DFT results

tetragonal Br$_{4}$HgSr (space group I4$_{1}$/a)
functional: r2SCAN+rVV10
density: 5.28 g/cm³
energy above competing phases: 22 meV/atom
cohesive energy: 2.90 eV/atom